{"compound": "unmodified β-Mo2N(001) surface", "system": "etch step *NH + HBr(g) → Br (on 3 Mo) + *NH-H (HBr splitting its H-Br bond; once the site has reacted with 1 HBr), 1.44 nm² surface cell", "method": "RPBE//r2SCAN+rVV10", "remark": "not checked against measurements; a barrierless path may exist; a higher saddle may lie on the way; a lower path may exist; its electronic state is in doubt; r2SCAN+rVV10's magnetism here may be an artefact; the saddle covers only a later part of the step; the surface is metastable, as it has a lower form", "barrier height measured from the initial state of the reaction path [eV]": 1.41, "transition-state energy relative to the separated reactants [eV]": -0.58}
{"compound": "first saddle point on the reaction path for Si–N bond breaking by water with NH3 assistance in the water-solvated SiN_x model cluster Si(NH2)F2-N(SiH3)2", "system": "3 further explicit waters, etchant at 1 mol/L, associative path; at this point: Si-O forms", "method": "B3LYP-D4/C-PCM", "d(Si–N) for the bond to the leaving group [Å]": 1.701, "absolute value of the imaginary frequency [cm^-1]": 44, "forming Si–O bond distance [Å]": 3.235, "entering group–reaction centre–leaving group angle [deg]": 82}
{"compound": "Si(111), with one H on each top Si atom, after 5.2 exchanges per nm² of H for Cl", "system": "one impact of a neutral 25 eV Ar atom, incident along the normal, on a line that passes 1.16 Å from Cl 2.0 Å above the top and 1.16 Å from Si 0.1 Å below the top, slab at 0 K, depths below the host's highest atom, negative above it", "method": "r2SCAN molecular dynamics", "remark": "one trajectory, not a mean", "projectile dNN (t = 34.8 fs) [Å]": 2.35, "projectile dNN (t = 43.3 fs) [Å]": 2.36, "projectile dNN (t = 79.4 fs) [Å]": 2.25, "projectile dNN (t = 141 fs) [Å]": 2.68, "projectile dNN (t = 231.5 fs) [Å]": 2.94, "projectile dNN (t = 293.9 fs) [Å]": 4.07}
{"compound": "Al(dmap)I adsorbed on Al/Cu-terminated θ-CuAl2(101)", "system": "dmap: 1-dimethylamino-2-propoxide", "method": "RPBE//rev-vdW-DF2", "remark": "the same calculation in rev-vdW-DF2 missed its lab check", "E_f vs. Al(s), CH4(g), H2O(g), NH3(g), HI(g) and H2(g) [eV]": 3.00}
{"compound": "unpassivated (110) face of rutile-structured TiO2", "system": "ordered monolayer of the carboxylic acid C19H38O2 (R-COOH → RCOO* + H*, R = octadecyl, H* on a surface anion), packing density 5.23 molecules/nm², 2 per supercell", "method": "rev-vdW-DF2", "remark": "this kind of calculation missed its lab check; sensitive to the slab's thickness; not every molecule is bonded to the surface; protons moved, so the layer isn't quite the equation's product", "SAM thickness (uncoated surface's top atom to molecules' top atom, H atoms excluded) [Å]": 22.9}
{"compound": "interstitial O near the interface of amorphous Al2O3 on amorphous InGa3Zn2O8", "system": "5.8 Å into the amorphous InGa3Zn2O8 from interface 1, bonded to 1 O at charge +2, bonded to 1 Ga + 2 In + 1 Zn at charge -2", "method": "hybrid DFT (HSE06)", "remark": "one site in one model; the defect moves or rebonds away from this site; its depth differs with its charge; this method missed its lab check", "17O isotropic hyperfine interaction at the main spin-bearing atom, charge state -1 [MHz]": -51.6}
{"compound": "a-In-Ga-O (cation ratio In:Ga = 2:1)", "system": "O atom (bonded to 3 In and 1 Ga; 2.78 Å from the defect) at an O vacancy (charge +2; the missing O was bonded to 2 In and 1 Ga; nearest metals Ga at 2.0 Å, In at 2.3 Å, In at 2.6 Å, Ga at 2.9 Å and Ga at 3.7 Å)", "method": "DFT (r2SCAN)", "remark": "such values missed their lab check; a learned potential made the glass", "C_Q (e²qQ/h) of ¹⁷O [MHz]": -3.95, "asymmetry parameter η of the electric field gradient tensor": 0.41}
{"compound": "the reactant complex of the gas-phase silylation PtCl2(CO)2 + Si2Cl6 → Pt(SiCl3)Cl(CO)2 + SiCl4", "system": "singlet", "method": "ωB97M-V//ωB97X-D3(BJ)", "remark": "not checked against measurements", "enthalpy at 298 K with respect to the infinitely separated reactants [kJ/mol]": -20.4}
{"compound": "hexagonal Ta5N6", "space_group": "P6_3/mcm", "method": "DFT (r2SCAN)", "mean net atomic charge of Ta from Bader (QTAIM) analysis [e]": 1.99, "mean net atomic charge of N from Bader (QTAIM) analysis [e]": -1.66}
{"compound": "amorphous In-Zn oxide (In:Zn = 5:1)", "system": "O atom (neighbours Zn at 2.08 Å (which has 4 O), In at 2.18 Å (5 O), In at 2.20 Å (6 O), In at 2.35 Å (6 O)), defect-free, quenched sample 2, 1 eV broadening, energy scale calibrated to ZnO's measured peak", "method": "r2SCAN with a full core hole", "remark": "such values missed their lab check; a learned potential made the glass", "E_onset (O K-edge, σ = 0.25 Mb) [eV]": 531.08, "normalized first moment of the O K-edge XAS spectrum over 528–548 eV [eV]": 538.18, "O K-edge XAS peak position (1st of 2 peaks) [eV]": 533.0, "energy of the 2nd of 2 maxima in the oxygen K-edge X-ray absorption spectrum [eV]": 537.7}
{"compound": "IM2 in H2O-driven scission of the Si–N bond of the silicon nitride model cluster Si(NH2)3–NH2 in water", "system": "4 further explicit waters, in pure water, associative path; at this point: adduct", "method": "B3LYP-D4/C-PCM", "d(Si–N) for the bond to the leaving group [Å]": 2.082, "internuclear separation R(Si–O) of the new bond [Å]": 1.752, "angle between the newly bound group and the leaving group at the reaction center [deg]": 176}
{"compound": "baddeleyite (ZrO2)", "system": "Hf-Nb pair (Hf_Zr–Nb_Zr), charge -1, spin 1, about C1 symmetry, nucleus: Hf with 7 O at 2.06 to 2.25 Å, part of the defect, 4.06 Å from the atom with the most spin", "method": "r2SCAN on HSE06 geometries", "N↑ − N↓ in the atom's Voronoi cell [electrons]": 0.006}
{"compound": "otherwise H-passivated Ge(001)-(2×1) surface", "system": "band of the rock of GeH3 bonded to Ge (4 modes per cell) at the reacting site after the step Ge2H6(g) → GeH3* + GeH3* (at the two atoms of one dimer (bare Ge and bare Ge)), cell area 2.6 nm²", "method": "DFT (PBEsol)", "remark": "not checked against measurements; the product may have lower forms; rough, from few k-points", "total in-plane IR intensity per cell (both components added) [km/mol]": 74}
{"compound": "the product complex of the gas-phase ligand exchange NbH2F3 + SiH4 → NbH3F2 + SiH3F", "system": "singlet", "method": "PBE0-D3(BJ)//ωB97X-D3(BJ)", "remark": "not checked against measurements", "enthalpy at 298 K with respect to the infinitely separated reactants [kJ/mol]": -23.8}
{"compound": "gaseous GeH2(OH)", "system": "name: dihydrido(hydroxo)germanium", "method": "G0W0@ωB97X-D3(BJ)//ωB97X-D3(BJ)", "remark": "not checked against measurements", "electron binding energy of occupied level 1, numbered downward from the highest with degenerate levels taken together [eV]": 8.6, "electron binding energy of occupied level 2, numbered downward from the highest with degenerate levels taken together [eV]": 11.8, "electron binding energy of occupied level 3, numbered downward from the highest with degenerate levels taken together [eV]": 12.2, "electron binding energy of occupied level 4, numbered downward from the highest with degenerate levels taken together [eV]": 13.0, "electron binding energy of occupied level 5, numbered downward from the highest with degenerate levels taken together [eV]": 13.4, "electron binding energy of occupied level 6, numbered downward from the highest with degenerate levels taken together [eV]": 15.8}
{"compound": "protonolysis reaction SiHCl3(g) + CH3SH(g) → SiHCl2SCH3(g) + HCl(g)", "method": "ωB97M-V//ωB97X-D3(BJ)", "remark": "this method missed its lab check on activation energies", "ΔH‡(298 K) relative to separated reactants on the singlet surface [kJ/mol]": 113.7}